DFT results

V_N near the interface of coherently strained Al0.25Ga0.75N on GaN(0001), 1.6 Å into the GaN from interface 1, the Ga face, (0001), of GaN against Al0.25Ga0.75N, total charge +1, reaction: the N vacancy + H2 → 2 H on its cations by HISS (remark: one path at one site in one model; not checked against measurements) => E_a,fwd 0.17 eV, E_TS − E_FS 2.20 eV, ΔE_rxn -2.02 eV
α-quartz SiO2(0001) with 9.7 geminal silanols per nm² plus 2.8 HCl per nm², one impact of a neutral 50 eV Ar atom, incident along the normal, on a line that passes 1.88 Å from Cl 2.1 Å above the top and 0.48 Å from H 0.6 Å above the top, slab at 0 K, depths below the host's highest atom, negative above it by r2SCAN molecular dynamics (remark: the total energy wasn't well conserved; one trajectory, not a mean) => kinetic energy of the impinging particle at a simulation time of 0.8 fs 50.01 eV, kinetic energy of the impinging particle at a simulation time of 5 fs 49.95 eV, kinetic energy of the impinging particle at a simulation time of 9.2 fs 49.57 eV, kinetic energy of the impinging particle at a simulation time of 13.4 fs 48.11 eV, kinetic energy of the impinging particle at a simulation time of 17.6 fs 45.41 eV, kinetic energy of the impinging particle at a simulation time of 22 fs 43.09 eV